{"formula": "monoclinic B2K3O6Pu", "sg": "C2/m", "xc": "r2SCAN+U", "site moments (Pu) [μB]": 4.44}
{"formula": "tetragonal FeTiZn", "sg": "I4mm", "xc": "r²SCAN", "site moments (Ti) [μB]": -0.83, "site moments (Fe) [μB]": 2.35, "site moments (Zn) [μB]": -0.06}
{"formula": "triclinic IrSe6V2", "sg": "P-1", "xc": "r2SCAN+rVV10", "site moments (Ir) [μB]": -0.07}
{"formula": "triclinic C12H32Br2CuO10", "sg": "P-1", "xc": "r2SCAN+rVV10", "site moments (Cu) [μB]": 0.60, "site moments (Br) [μB]": 0.09}
{"formula": "Na2CaLuF8", "sg": "I-4m2", "xc": "r²SCAN", "site moments (Lu) [μB]": 0.15, "site moments (F) [μB]": 0.11}
{"formula": "orthorhombic F6FeFrMn", "sg": "Imma", "xc": "r2SCAN+U", "site moments (Mn) [μB]": 4.18, "site moments (Fe) [μB]": -4.05}
{"formula": "orthorhombic AmBCaO4", "sg": "Pnma", "xc": "r²SCAN", "site moments (Am) [μB]": 5.35}
{"formula": "cubic Ba2NpO6Ru", "sg": "Fm-3m", "xc": "r2SCAN+U", "site moments (Np) [μB]": 2.43, "site moments (Ru) [μB]": -1.05, "site moments (O) [μB]": -0.08}
{"formula": "GdAuZn2", "sg": "Cmcm", "xc": "r²SCAN", "site moments (Gd) [μB]": 7.17}
{"formula": "Rb2SrUTe4", "sg": "P2/m", "xc": "r2SCAN+rVV10", "site moments (U) [μB]": 2.17}
{"formula": "orthorhombic Mn2PuSe4", "sg": "Cmcm", "xc": "r²SCAN", "site moments (Mn) [μB]": 4.20, "site moments (Pu) [μB]": 4.83}
{"formula": "Cs3MoF7", "sg": "P4/mbm", "xc": "r2SCAN+U", "site moments (Mo) [μB]": 1.09}
{"formula": "orthorhombic CeS5U2", "sg": "Pna21", "xc": "r²SCAN", "site moments (Ce) [μB]": 1.02}
{"formula": "monoclinic Br4Cs2F2Np", "sg": "C2/m", "xc": "r2SCAN+rVV10", "site moments (Np) [μB]": 2.51}
{"formula": "cubic BaCa3Mg", "sg": "Pm-3m", "xc": "r²SCAN", "site moments (Ba) [μB]": 0.03, "site moments (Mg) [μB]": 0.09}
{"formula": "Ac2MgIrO6", "sg": "P21/c", "xc": "r²SCAN", "site moments (Ir) [μB]": 0.46}
{"formula": "orthorhombic Na2Nb2O7Yb", "sg": "Imm2", "xc": "r²SCAN", "site moments (Yb) [μB]": 0.28}
{"formula": "monoclinic NpO6PuTl", "sg": "C2/m", "xc": "r2SCAN+U", "site moments (Pu) [μB]": 2.72}
{"formula": "tetragonal Cl7Cr2Tl3", "sg": "I4/mmm", "xc": "r2SCAN+U+rVV10", "site moments (Cr) [μB]": 3.53}
{"formula": "trigonal Br6MnRbTl", "sg": "P-31c", "xc": "r2SCAN+U+rVV10", "site moments (Mn) [μB]": 3.58, "site moments (Br) [μB]": -0.10}
{"formula": "monoclinic Ag2Ca2F7", "sg": "C2/m", "xc": "r²SCAN", "site moments (Ag) [μB]": 0.31}
{"formula": "K3CeY2S6", "sg": "C2/m", "xc": "r2SCAN+rVV10", "site moments (Ce) [μB]": 0.99}
{"formula": "Fe2RhAu", "sg": "I4/mmm", "xc": "r²SCAN", "site moments (Fe) [μB]": 3.25, "site moments (Rh) [μB]": 0.83, "site moments (Au) [μB]": 0.14}
{"formula": "hexagonal CeFrS2", "sg": "P63/mmc", "xc": "r2SCAN+rVV10", "site moments (Ce) [μB]": 0.99}